First-principles data

When LiNiB (Fddd) is calculated with GGA-PBE, the magnetization M is 0.00 μB per atom.